Computed values

Q: What does PET-OMAD-S (machine-learned potential) give for Ca2MoO5 in C2?
A: The volume per atom is 14.8 Å^3/atom.

Task: estimate the PET-OMat-S (machine-learned potential) result for Ti2IrNiCu2Al2 in P-4m2.
Answer: volume per atom 13.7 Å^3/atom

Q: What does DFT (LDA) give for Hf3ZrC2N2 in P-6m2?
A: The volume per atom is 11.7 Å^3/atom.

Task: estimate the PET-OMAD-S (machine-learned potential) result for YNbN2 in P63/mmc.
Answer: lowest q = 0 optical phonon frequency ν<sub>opt</sub> (minus sign if imaginary) 118.0 cm⁻¹

Q: What does GW (G0W0@r2SCAN) give for Cd2SSe in I-42d?
A: The computed energy gap is 1.83 eV.

Q: What does SCAN+rVV10 give for CdRhF<sub>6</sub> in R-3, #148?
A: The computed energy gap is 0.47 eV.

Task: estimate the DFT (r2SCAN) result for Fe3CoPt2 in P4/mmm.
Answer: E<sub>form</sub> -0.27 eV/atom

Q: What does DFT (r2SCAN) give for CaHgSe<sub>2</sub> in R-3m, #166?
A: The m<sub>e</sub>* is 0.12 m₀.